Task: estimate the DFT (PBE) result for Tl3AsS3 (R3m, no. 160) (sheared by +2.25% between the [0001] and [11-20] axes).
Answer: conduction-band effective mass 0.33 m_0